Crystal, Case, Functional, Remark, Result
interstitial O in amorphous In-Ga-Zn oxide (In:Ga:Zn = 1:3:6), mean over sites, HISS, a learned potential made the glass; not checked against measurements; it may sooner change its charge at most sites; a lower hop is often missed, "lowest single-hop barrier (charge 0, the O-O bond passes to another pair of O) 1.80 eV"
interstitial fluorine in amorphous indium zinc oxide (In:Zn = 2:1), site-averaged, r2SCAN meta-GGA, a learned potential made the glass; not checked against measurements; a lower hop is often missed; one hop doesn't show how mobile it is, "lowest single-hop migration barrier of F, charge -1 0.96 eV"
chlorine incorporated in place of oxygen in an amorphous In-Ga-O network (In-to-Ga ratio of 2 to 1), site-averaged, DD-PBE0, a learned potential made the glass; not checked against measurements; a lower hop is often missed; one hop doesn't show how mobile it is, "lowest single-hop migration barrier of Cl, charge +1 1.64 eV"
"substitutional hydrogen on an oxygen site, H_O, in amorphous indium gallium magnesium oxide (In:Ga:Mg = 1:1:1)", site-averaged, r2SCAN meta-GGA, a learned potential made the glass; not checked against measurements, "E_a,min of the single hop from H on metal to hydroxyl, q = +1 1.07 eV; min. hopping barrier (single hop), H moving among metals, charge state +1 1.70 eV"
"V_O defect in amorphous In-Ga-Zn oxide, In/Ga/Zn = 3/2/1", "1 In, 2 Ga and 1 Zn in the first coordination shell of the O site, averaged over 3 sites", HSE06 hybrid DFT, a learned potential made the glass; not checked against measurements, "minimum single-hop barrier for vacancy migration, q = +2 0.58 eV"
interstitial fluorine in amorphous gallium zinc oxide (Ga:Zn = 5:1), site-averaged, DD-PBE0, a learned potential made the glass; not checked against measurements; a lower hop is often missed; one hop doesn't show how mobile it is, "lowest single-hop migration barrier of F, charge -1 0.84 eV"
an O vacancy holding one H in amorphous In2O3 (in cells of 150 atoms), mean over sites, DD-PBE0, a learned potential made the glass; not checked against measurements; in r2SCAN it would probably ionise first at most sites, "min. hopping barrier (single hop), H moving among metals, charge state +1 1.36 eV"
F_O defect in a-In-Ga-Zn-O with a cation ratio of In:Ga:Zn = 1:1:4, site-averaged, DD-PBE0, a learned potential made the glass; not checked against measurements; a lower hop is often missed; one hop doesn't show how mobile it is, "lowest single-hop migration barrier of F, charge +1 1.51 eV"
O vacancy in amorphous Sn–Zn–O with a cation ratio Sn:Zn of 2:1, site-averaged, r2SCAN meta-GGA, a learned potential made the glass; not checked against measurements, "minimum single-hop barrier for vacancy migration, q = +2 0.63 eV"
single H trapped at an O vacancy in amorphous In–Al–O with an In:Al cation ratio of 2:1, site-averaged, r2SCAN meta-GGA, a learned potential made the glass; not checked against measurements, "E_a,min of the single hop from H on metal to hydroxyl, q = +1 1.07 eV"
"V_O defect in amorphous In-W-Zn oxide, In/W/Zn = 3/1/2", "O environment 2In + 1Zn, 3-site mean", HSE06 hybrid DFT, a learned potential made the glass; not checked against measurements, "minimum single-hop barrier for vacancy migration, q = +2 0.74 eV"
fluorine incorporated in place of oxygen in an amorphous In-Zn-O network (In-to-Zn ratio of 1 to 3), site-averaged, HSE06 hybrid DFT, a learned potential made the glass; not checked against measurements; a lower hop is often missed; one hop doesn't show how mobile it is, "lowest single-hop migration barrier of F, charge +1 1.62 eV"
interstitial hydrogen in amorphous indium silicon zinc oxide (In:Si:Zn = 3:1:2), site-averaged, r2SCAN meta-GGA, a learned potential made the glass; not checked against measurements; in r2SCAN it would probably ionise first at some sites, "min. hopping barrier (single hop), H moving among metals, charge state -1 0.87 eV"
"Cl at an interstitial site in low-density amorphous InGaZnO4, ρ = 4.75 g cm⁻³", site-averaged, HISS, a learned potential made the glass; not checked against measurements; a lower hop is often missed; one hop doesn't show how mobile it is, "lowest single-hop migration barrier of Cl, charge -1 0.87 eV"
interstitial oxygen in amorphous indium gallium zinc oxide (In:Ga:Zn = 5:1:6), site-averaged, HISS, a learned potential made the glass; not checked against measurements; it may sooner change its charge at most sites; a lower hop is often missed, "lowest single-hop barrier (charge 0, the O-O bond passes to another pair of O) 1.81 eV"
F on O's site in amorphous In-Ga-Zn oxide (In:Ga:Zn = 2:3:1), mean over sites, HISS, a learned potential made the glass; not checked against measurements; a lower hop is often missed; one hop doesn't show how mobile it is, "lowest single-hop migration barrier of F, charge +1 1.66 eV"